Computed values

[r²SCAN] N on O's site in amorphous In-Zn oxide (In:Zn = 1:1), at an O site originally bonded to Zn at 1.96 Å, In at 2.09 Å, In at 2.14 Å, Zn at 2.22 Å, Fermi level at the conduction band minimum, against ½N2 and ½O2 (remark: a learned potential made the glass; not checked against measurements, and a related check on crystals missed; one site in one model; in a larger cell the conduction band may take its electrons): defect formation energy, q = -1 = 4.62 eV
[r2SCAN+rVV10//rev-vdW-DF2] atomic H adsorbed on Al-terminated θ-CuAl2(001) precovered with 15.7 Al per nm², 1.46 nm² cell (remark: the same calculation in rev-vdW-DF2 missed its lab check on clean surfaces): formation energy E_f with respect to gaseous H2 = -0.13 eV, shift in adsorption energy vs. the clean surface (positive if weaker) = -0.06 eV
[rev-vdW-DF2] WO on tetragonal WSi2(112) with Si termination (remark: this method missed its lab check): reaction energy of formation from solid tungsten, gaseous H2O and gaseous H2 = -0.41 eV
[RPBE//rev-vdW-DF2] H* on Al/Sc-terminated Al3Sc(111) (remark: the same calculation in rev-vdW-DF2 missed its lab check): formation energy E_f with respect to gaseous H2 = -0.30 eV
[r²SCAN] interstitial Cl in amorphous InGaZnO4 (cooled at 3 K/ps), mean over sites, Fermi level at the conduction band minimum, against ½Cl2 (remark: a learned potential made the glass; not checked against measurements): defect formation energy, q = -1 = -0.68 eV
[HISS] F on O's site in amorphous In-Ga oxide (In:Ga = 3:1), at an O site originally bonded to In at 2.14 Å, In at 2.19 Å, In at 2.28 Å, Fermi level at the conduction band minimum, against ½F2 and ½O2 (remark: a learned potential made the glass; not checked against measurements; one site in one model): defect formation energy, q = +1 = -1.32 eV, defect formation energy, q = -1 = 1.77 eV
[RPBE on r2SCAN geometries] ZrC in Fm-3m, cubic, neutral V_C center (remark: not checked against measurements): formation energy referenced to diamond = 0.88 eV
[RPBE//rev-vdW-DF2] Ti(CH3)2Cp adsorbed on Si-terminated C49-TiSi2(021) (axes a < c < b) (remark: the same calculation in rev-vdW-DF2 missed its lab check): reaction energy of formation from solid titanium, gaseous CH4 and gaseous H2 = 7.04 eV